clean rutile SnO2(110) surface, etch step *SnF2 + HF(g) → *SnF2-F + H (on 1 O) (HF splitting its H-F bond; once the site has reacted with 2 HF), in-plane cell area of 1.29 nm² by r²SCAN+rVV10 (remark: sensitive to the slab's thickness; charges from the smooth valence density) → total Bader charge of the atoms that came from the gas (after the step, with any gaseous product gone) -0.08 e
bare monoclinic ZrO2(-111), reaction AlMe2(OiPr) → AlMe(OiPr)* + Me* (dissociative adsorption), 1.33 nm² cell by r²SCAN+rVV10 (remark: charges from the smooth valence density) → total Bader charge of the atoms that came from the gas (at the transition state) 0.23 e, total Bader charge of the atoms that came from the gas (with the products adsorbed) 0.33 e
clean (110) InP, reaction SbH3(g) → SbH2* + H* (dissociative adsorption; SbH2 goes to the In atom and H to the P atom) at two bonded surface atoms (bare In and bare P), simulation cell of area 1.47 nm² by r²SCAN+rVV10 (remark: charges from the smooth valence density) → total Bader charge of the atoms that came from the gas (at the transition state) -0.04 e, total Bader charge of the atoms that came from the gas (with the products adsorbed) -0.56 e
chlorine-covered α-cristobalite SiO2(101) at 4.9 Cl atoms/nm², etch step (*O)3SiCl + HCl(g) → (*O)2SiCl2 + *OH (HCl breaking the Si-O back bond), in-plane cell area of 1.63 nm² by r²SCAN+rVV10 (remark: charges from the smooth valence density) → total Bader charge of the atoms that came from the gas (at the transition state) -0.04 e, total Bader charge of the atoms that came from the gas (with the products adsorbed) -0.07 e